Compound & Space group & Functional & Result \\
\hline
(116) YFe2Si2 surface & I4/mmm & r2SCAN & E_surf 1.81 J m-2 \\
LiGdCd10O8S4 & P1 & r2SCAN & shear modulus G 16 GPa; Young's modulus (Y) 43 GPa \\